[GGA-PBEsol] rock-salt ZrC in Fm-3m, +1.5% biaxial strain in the (110) plane: D(E) averaged from about 0.2 eV below to about 0.2 eV above EF = 0.154 states/eV per atom, average vF = 5.422 10⁵ m/s, strain energy = 8.959 meV per atom, mean in-plane stress (negative in compression) = 7.338 GPa
[r2SCAN+D3(BJ)-ATM] PdWNbZr in Immm: D(E) averaged from about 0.2 eV below to about 0.2 eV above EF = 0.740 states/eV per atom
[HSE] Zr₄C₂SbTe in P6̄m2: D(E) averaged from about 0.2 eV below to about 0.2 eV above EF = 0.316 states/eV per atom
[TPSS] SnZnLi in F4̄3m: D(E) averaged from about 0.2 eV below to about 0.2 eV above EF = 0.368 states/eV per atom, average vF = 11.45 10⁵ m/s
[HSE] Mg₄SrBa in Imm2, keeping the BaSrAl₄ lattice: D(E) averaged from about 0.2 eV below to about 0.2 eV above EF = 0.608 states/eV per atom
[AM05] V2In in I4/mmm: D(E) averaged from about 0.2 eV below to about 0.2 eV above EF = 0.721 states/eV per atom, average vF = 3.407 10⁵ m/s
[BEEF-vdW] GeTa₃C₃Sn in Amm2: D(E) averaged from about 0.2 eV below to about 0.2 eV above EF = 0.398 states/eV per atom
[HSE] CaLa2Mg in P4mm, on the lattice of CaLa2Zn: D(E) averaged from about 0.2 eV below to about 0.2 eV above EF = 1.018 states/eV per atom, average vF = 2.766 10⁵ m/s
[mBEEF] V2RhC in R-3m: D(E) averaged from about 0.2 eV below to about 0.2 eV above EF = 0.752 states/eV per atom, average vF = 3.436 10⁵ m/s
[SG4] Ni₄PdSc in F4̄3m, under uniaxial strain of +3% in the [110] direction, other dimensions fixed: D(E) averaged from about 0.2 eV below to about 0.2 eV above EF = 1.205 states/eV per atom, strain energy = 9.634 meV per atom, applied uniaxial stress (σ > 0 for tension) = 8.128 GPa
[AM05] LiY₂Si₂ in P4/mbm, keeping the Y₂IrSi₂ lattice (remark: doubtful): D(E) averaged from about 0.2 eV below to about 0.2 eV above EF = 0.488 states/eV per atom
[HSE] hR24-tungsten triboride: D(E) averaged from about 0.2 eV below to about 0.2 eV above EF = 0.083 states/eV per atom
[N12] Hf₂O in P3̄m1, keeping the Ti₂O lattice: D(E) averaged from about 0.2 eV below to about 0.2 eV above EF = 0.215 states/eV per atom, average vF = 6.647 10⁵ m/s
[AM05] CuMoZrHf in F4̄3m, keeping the HfZrMoIr lattice: D(E) averaged from about 0.2 eV below to about 0.2 eV above EF = 0.720 states/eV per atom, average vF = 4.119 10⁵ m/s
[LDA] Si4C3Ge in Pmm2, +2% biaxial strain in the (001) plane: D(E) averaged from about 0.2 eV below to about 0.2 eV above EF = 0.097 states/eV per atom, mean in-plane stress (negative in compression) = 6.006 GPa
[GGA-PBEsol] HfZrB4 in P6/mmm, on the lattice of HfTaB4: D(E) averaged from about 0.2 eV below to about 0.2 eV above EF = 0.094 states/eV per atom